Computed values

Within DFT (r2SCAN), Li2TlBiMgSe4 (R3m, no. 160) is found to have a volume of 25 Å³ per atom.
gadolinium tungstate (Gd2W3O12) (Pbcn, no. 60) was studied in DFT (r2SCAN), where its energy of a vacancy of O in a face equals 4.59 eV.
Hf2SnO5 (hafnium tin oxide) (P2_1/c, no. 14) was studied in hybrid DFT (HSE06), where its volume equals 13 Å³ per atom.
Mg4CdTe5 (magnesium cadmium telluride) (I-4, no. 82) was studied in an optimally tuned hybrid (PBE-based), where its tuned share of exact exchange at short range equals 43.2 % and its spread of the Wannier function that it's tuned on equals 2.83 Å².
Within r²SCAN+D4, TaNi5Te2 (I4/mmm) is found to have an exfoliation energy of 29.3 meV/Å² and an exfoliation energy without the dispersion term of 11.0 meV/Å².
Within DFT (r2SCAN), KLa4AsTe4 (R-3m, no. 166) is found to have a bulk modulus of 42 GPa.
Within HSE06+MBD-FI (on r²SCAN+rVV10's structures), Sb(BF4)F4 (Cmcm, no. 63) (scheme: MBD-FI, parts: molecules) is found to have a lattice energy in HSE06+MBD-FI of 30.5 kJ/mol.
Within r²SCAN+rVV10, the Zr14NbAg2Hg2Sn (210) surface (P4_2/m, no. 84) is found to have a surface energy of 2.1 J/m².